## FeAl (iron monoaluminide) (No. 221), antiphase boundary with (110) as its boundary plane, fault vector 1/2[1-11]
LDA on r2SCAN geometries results
remark: the same calculation in r2SCAN missed its lab check
planar fault energy: 293 mJ/m²

## NiAl (nickel monoaluminide) (No. 221), antiphase boundary with (110) as its boundary plane, displacement 1/2[1-11], after in-plane sliding from the ideal geometry, 3% out-of-plane tensile strain, constant-stress work term included
DFT (r2SCAN) results
remark: this method missed its lab check
planar fault energy: 469 mJ/m²